{"formula": "Ru(0001), with a quarter layer of O in hcp hollows (2×2)", "case": "surface Ru atom (bonded to O and 9 Ru, and to S of the adsorbate; 1.1 Å below the adsorbate-free surface's top heavy atom; one of 3 alike) beside reacted COS (split into CO (on Ru) and S (on Ru)), coverage 0.99 per nm²", "xc": "RPBE ΔSCF on r²SCAN+rVV10 geometries", "remark": "its lab check passed, but had no case like this; other products may be lower", "binding energy of the Ru 3d5/2 photoemission line (zero at the Fermi level, calibrated using one measured line) [eV]": 280.20, "binding energy offset of the ruthenium 3d5/2 photoemission peak from the substrate's own peak [eV]": 0.20}